r2SCAN+rVV10 gives Na2Sr3Cl8 (space group C2/m) an electron mass (at 14° from c) of 0.43 m_e, an electron mass (along b) of 0.44 m_e and an electron mass (at 14° from the normal to the bc plane) of 0.50 m_e.

r2SCAN+rVV10 predicts that SbPS4 (space group P21/m, No. 11) has an electron mass (at 10° from c) of 0.37 m_e, an electron mass (along b) of 1.6 m_e and an electron mass (at 10° from the normal to the bc plane) of 2.0 m_e.

r2SCAN predicts that NaAlTi3O8 (sodium aluminum titanium oxide) (space group Cm, No. 8) has an electron mass (along b) of 1.9 m_e, an electron mass (at 2° from a) of 4.1 m_e and an electron mass (at 2° from the normal to the ab plane) of 20 m_e.

r2SCAN+rVV10 predicts that P15H (space group P-1, No. 2) has an electron mass (at 18° from [101]) of 0.61 m_e, an electron mass (at 10° from [10−1]) of 0.75 m_e and an electron mass (at 6° from the normal to the ac plane) of 1.3 m_e.

r2SCAN+rVV10 gives WOTe7Cl5 (space group Pcca, No. 54) an electron mass (along c) of 0.63 m_e.

r2SCAN predicts that KScSiS4 (space group P21) has an electron mass (along b) of 1.3 m_e, an electron mass (at 6° from a) of 2.7 m_e and an electron mass (at 6° from the normal to the ab plane) of 22 m_e.

r2SCAN predicts that AlPaTiO6 (aluminum protactinium titanium oxide) (space group P-31c, No. 163) has an electron mass (in the ab plane) of 7.7 m_e and an electron mass (along c) of 6.5 m_e.

r2SCAN+rVV10 gives C27H27NO4 (space group P1, No. 1) an electron mass (at 9° from [1−10]) of 3.5 m_e, an electron mass (at 19° from c) of 9.5 m_e and an electron mass (at 23° from [11−1]) of 14 m_e.

r2SCAN gives K10PbHf3Mo12O48 (space group R-3, No. 148) an electron mass (in the ab plane) of 7.3 m_e.

r2SCAN gives Rb3TlRu2O8 (rubidium thallium ruthenium oxide) (space group P-3m1, No. 164) an electron mass (in the ab plane) of 3.2 m_e.

r2SCAN gives Na2AgUS4 (sodium silver uranium sulfide) (space group P2/m, No. 10) an electron mass (at 3° from a) of 6.8 m_e, an electron mass (along b) of 10 m_e and an electron mass (at 3° from the normal to the ab plane) of 17 m_e.

r2SCAN gives GdAgSeS (space group P21, No. 4) an electron mass (at 19° from a) of 0.38 m_e and an electron mass (across that direction) of 0.49 m_e.

r2SCAN+rVV10 predicts that Bi3AsSe3 (space group P21/m) has an electron mass (along b) of 0.15 m_e, an electron mass (normal to the bc plane) of 0.19 m_e and an electron mass (along c) of 1.4 m_e.

r2SCAN+rVV10 gives SrMgSn2Se4 (strontium magnesium tin selenide) (space group P2/m, No. 10) an electron mass (at 6° from a) of 0.20 m_e, an electron mass (at 6° from the normal to the ab plane) of 0.31 m_e and an electron mass (along b) of 0.33 m_e.

r2SCAN+U predicts that NaAc3Co2O9 (sodium actinium cobalt oxide) (space group P321, No. 150) has an electron mass (in the ab plane) of 0.89 m_e and an electron mass (along c) of 14 m_e.

r2SCAN+rVV10 predicts that RbFeS2 (space group C2/c) has an electron mass (at 3° from c) of 2.1 m_e, an electron mass (at 3° from the normal to the bc plane) of 8.9 m_e and an electron mass (along b) of 21 m_e.